formula & space group & theory & remark & magnetization M [μB/atom] \\
\hline
Pb4SF6 & No. 215 & DFT (r2SCAN) & - & 0.00 \\
Th3RhIr2Sn3 & No. 187 & DFT (r2SCAN) & - & 0.00 \\
boron nitride (BN) & No. 151 & r2SCAN+D4 & - & 0.00 \\
Cs5Mo4O13(OH)3 & No. 1 & DFT (r2SCAN) & - & 0.00 \\
Cs2Ba6Pd & P-3m1 & r2SCAN+rVV10 & - & 0.10 \\
hexahydroborite (Ca[B(OH)4]2·2H2O) & - & r2SCAN+rVV10 & - & 0.00 \\
TiRu2Si2 & No. 139 & DFT (r2SCAN) & the magnetic order is undecided & 0.14 \\
ThSnI6 & No. 163 & r2SCAN+rVV10 & - & 0.00 \\
Nb2SiTe2 & No. 160 & r2SCAN+rVV10 & - & 0.00 \\
LaYO2Br2 & No. 99 & DFT (r2SCAN) & - & 0.00 \\
thortveitite-type cadmium pyrovanadate & - & DFT (r2SCAN) & - & 0.00 \\
Hf5CuSn3 & No. 193 & DFT (r2SCAN) & - & 0.00 \\
ZnSb2O4 & P42/mbc & r2SCAN+D4 & - & 0.00 \\
gudmundite (FeSbS) & - & r2SCAN+rVV10 & - & 0.00 \\
Heusler ScCu2Al & - & DFT (PBE) & - & 0.00 \\
K2Ge2O3 & No. 199 & DFT (r2SCAN) & - & 0.00 \\